With SevenNet-0 (machine-learned potential), we obtain for a neutral W vacancy in TaWN2 (P3m1) (in-plane strain: -1.2% biaxial, plane: (0001), cell size: 36 atoms, μ_i = μ_i(pure element)) an E_form of -0.04 eV.
Calculations on Ti2SnGeO8 (Immm) with DFT (r2SCAN) yield a K_0 of 226 GPa.